F in an interstitial position in orthorhombic Zn2TaN3 [Cmc21, no. 36] was studied in r2SCAN, against HSE06's band edges, where its donor ionization energy equals 2.71 eV, its acceptor ionisation energy (E_A − E_V) equals 1.34 eV and its min(E_T − E_V, E_C − E_T) for the deepest defect level equals 1.34 eV.
tetragonal Lu3NiRh2 [P4/mmm, no. 123] was studied in DFT (r2SCAN), where its computed electronic band gap equals 0.00 eV.
cubic Mo24AgSi7 [Im-3, no. 204] was studied in DFT (r2SCAN), where its modulus of rigidity (G) equals 137 GPa and its Young modulus equals 350 GPa.
Within DFT (r2SCAN), trigonal Er2Pd3In [P-3m1, no. 164] is found to have an E_f of -0.92 eV per atom.
Within r2SCANh, melilite Sr2CoSi2O7 is found to have a computed E_g^dir of 3.87 eV, a computed energy gap including spin-orbit interaction of 3.79 eV, a calculated density of 4.04 g/cm^3 and a signed distance to the hull of all other phases (positive above) of -15 meV/atom.
Within DFT (r2SCAN), hexagonal Y5Sb3 [P63/mcm, no. 193] is found to have an atomic volume of 27.7 Å³ per atom.
Within DFT (r2SCAN), orthorhombic Zr2IrCu [Pmc21, no. 26] is found to have an elongation of the equilibrium crystal habit of 1.04, a degree of flatness of the equilibrium particle shape of 1.08, a fractional area of the dominant set of symmetry-equivalent faces on the Wulff polyhedron of 21 %, a ⟨γ⟩_Wulff of 1.877 J/m², a formation energy ΔE_f for a 5 nm crystallite of -0.334 eV per atom and a sphericity of the Wulff shape of 0.96.
Within DFT (r2SCAN), orthorhombic Ho4Ga3Ge [Pmm2, no. 25] (remark: 4f moments left out; the magnetic order is undecided) is found to have a largest local moment of 0.09 μ_B, a μ_0M_s of 0.07 T, an absolute spin polarisation at the Fermi level of 6 % and a lowest energy among non-FM spin configurations, referenced to FM of 6 meV per magnetic atom.
Within r2SCAN+rVV10, CoIn7As8S32 [I-4] (remark: the magnetic order is undecided) is found to have a net magnetic moment μ of 0.08 μB per atom.
Within DFT (r2SCAN), orthorhombic TiGeO4 [Cmcm, no. 63] is found to have an E_f of -2.44 eV per atom.
orthorhombic PdVTe5 [Cmcm, no. 63] (without spin polarization) was studied in r2SCAN+rVV10, where its E_f equals -0.29 eV per atom.
Within r2SCAN+rVV10, the (20-21) face of hexagonal Sc2InTe [P63/mmc, no. 194] (remark: perhaps lowered by a distortion) is found to have a specific surface energy of 0.81 J/m².
tetragonal PtCuAl4 [P4/mmm, no. 123] was studied in DFT (r2SCAN), where its rms electron velocity at the Fermi level equals 10.33 10⁵ m/s, its plasma energy along the a direction equals 7.71 eV, its ħω_p,b equals 7.71 eV and its plasma energy along the c direction equals 6.87 eV.
Within r2SCAN+rVV10, rhombohedral YAl3Ge3 [R-3, no. 148] is found to have an E_f of -0.35 eV per atom.
Within r2SCAN+rVV10, triclinic MoRe2Se4 [P1, no. 1] is found to have a calculated density of 8.83 g/cm^3, a signed distance to the hull of all other phases (positive above) of 9 meV/atom and an atomization energy per atom of 5.23 eV per atom.
Within DFT (r2SCAN), Ni2Ga [P63/mmc] is found to have a calculated density of 9.05 g/cm^3, a signed distance to the hull of all other phases (positive above) of 32 meV/atom, an atomization energy per atom of 4.33 eV per atom and a density of states at the Fermi energy of 0.39 per eV per atom.